DFT results

When the reaction Ru(EtCp)2 → Ru(EtCp)* + EtCp* (Ru(EtCp)2 = bis(ethylcyclopentadienyl)ruthenium) on amorphous HfO2 film surface with an areal OH density of 6.7/nm² (1.19 nm² surface unit cell, gas-phase pressure of 10 Pa) is calculated with transition-state theory on optB88-vdW//r2SCAN+rVV10 (remark: r2SCAN+rVV10 missed its lab check on sticking probabilities; crowded by its periodic images; one patch of a glass that a learned potential made; the saddle may be that of another motion; with estimated vibrations), the log10 of the first-order rate constant for reaction of the adsorbed species, in s⁻¹, at 250 °C is -18.0.